1. monoclinic SbAsSe3 [P21/c]: the study of doping limits (r2SCAN+rVV10, against HSE06's band edges) p-type doping limit above the valence-band top 0.07 eV, n-type doping limit below the conduction-band bottom 0.33 eV, lower doping limit 0.07 eV
2. beta-diarsenic tritelluride [R-3m]: the study of doping limits (r2SCAN+rVV10, against HSE06's band edges) p-type doping limit above the valence-band top -0.02 eV, n-type doping limit below the conduction-band bottom 0.28 eV
3. Sr2ZnP2 [Ibam]: the study of doping limits (r2SCAN, against HSE06's band edges) p-type doping limit above the valence-band top -0.09 eV, n-type doping limit below the conduction-band bottom 0.28 eV
4. rhombohedral Hf7Ca2O16 [R-3]: the study of doping limits (r2SCAN, against HSE06's band edges) p-type doping limit above the valence-band top 1.54 eV, n-type doping limit below the conduction-band bottom 0.97 eV